Computed values

We ran DFT (r2SCAN) on phosphorus solute at the Σ5 (310)[001] coincidence-site-lattice symmetric tilt boundary in bcc molybdenum (site of lowest segregation energy, one solute atom per 0.78 nm²) and found that its shortest P-Mo distance from the solute is 2.34 Å, its Bader charge of the P solute is -1.27 e and its Voronoi volume of the P solute is 11.9 Å³.